First-principles data

COOH adsorbed on Ru(0001) precovered with 5.9 Cl per nm², 1.02 nm² cell
functional: rev-vdW-DF2
shortest bond from adsorbate O to surface Ru: 2.15 Å
shortest bond from adsorbate C to surface Ru: 2.05 Å
longest O-C bond length within the adsorbate: 1.33 Å
O-H bond length within the adsorbate: 0.98 Å

Ga interstitial near the amorphous Al₂O₃/amorphous InGa₃Zn₂O₈ interface, 1.3 Å into the amorphous InGa3Zn2O8 from interface 1, bonded to 4 O at charge +3, bonded to 1 Ga + 3 O at charge +1
functional: HSE06 hybrid DFT
remark: one site in one model; the defect moves or rebonds away from this site; this method missed its lab check
isotropic Ga-69 hyperfine coupling of the atom with the most spin (charge state +2): 3082.8 MHz